With DFT-LDA, we obtain for the neutral Mg vacancy (V(Mg)) (site 2 of 2) in tetragonal Mg2SnSiN4 in I-4 (supercell size: 32 atoms) an average outward displacement of the defect's nearest neighbors of 0.179 Å and a max. displacement of host atoms of 0.180 Å.

With GGA-PBE, we obtain for the (100) surface of CoB in Pnma (7.7 Å film) an E_vac − E_F of 4.32 eV.

Calculations on a neutral Te interstitial (Te(i)) in trigonal Mo2Se3Te in P3m1 (24-atom cell, μ_i = μ_i(pure element)) with PBE+D3(BJ) (remark: doubtful: the cells may differ in a second way, such as a distortion that only some of them made, so their differences needn't come from the stated change) yield a defect formation energy of 3.73 eV.

With HSE, we obtain for a neutral P vacancy (site 1 of 3) in InAlPAs in Pm (24-atom cell) a calculated widest band gap in the vicinity of the Fermi level of 0.382 eV and a calculated HOMO-LUMO gap of 0.000 eV.

Calculations on a (110) slab of NiPt (~8 Å slab cut parallel to {100} of the cubic parent structure, with Sn occupying the outermost Pt sites) with GGA-PBEsol yield a DOS within ~0.2 eV of E_F of 1.094 states/eV per atom.

Calculations on a freestanding sheet of monoclinic BiSbSeTe2 in C2/m (1-layer slab) with r²SCAN+D4 yield a calculated electronic band gap of 0.95 eV.

With GGA-PBEsol, we obtain for the neutral K vacancy (V(K)) in tetragonal KFe2As2 in I4/mmm (supercell size: 25 atoms) an average outward displacement of the defect's nearest neighbors of -0.027 Å and a max. displacement of host atoms of 0.114 Å.

Calculations on rhombohedral Pb2SSe(11-20) in R-3m (6.4 Å slab) with GGA-PBE yield a surface energy per unit area of 0.59 J/m2.

Calculations on a neutral Y-on-Sc antisite in Y2ScAlN4 in R-3m (32-atom cell) with B3LYP yield a calculated widest band gap in the vicinity of the Fermi level of 1.680 eV and a calculated HOMO-LUMO gap of 1.680 eV.

Calculations on rhombohedral MgAu2PbSn2(11-20) in R3m (4.6 Å slab) with GGA-PBEsol (remark: doubtful) yield a DOS within ~0.2 eV of E_F of 0.458 states/eV per atom.

With PBE+D3(BJ), we obtain for a freestanding sheet of tetragonal SnCuO2 in P4mm (4 monolayers) (remark: doubtful) an E_vac − E_F of 5.17 eV.

Calculations on a neutral Cl interstitial in Cs3RbCl4 in Cmmm (32-atom cell, from the pure elements) with DFT-LDA (remark: doubtful: it includes the strain energy of another functional's geometry) yield a defect formation energy of 0.04 eV.